First-principles data

Task: estimate the mTASK result for O4 Sc1 Ta1 (Pmn2₁, #31).
Answer: effective mass of electrons 0.95 m0

Q: What does r2SCAN give for the (100) surface plane of B2 Fe2 Gd1 (I4/mmm, #139) (5.4 Å thick)?
A: The γ_surf is 2.4 J/m^2.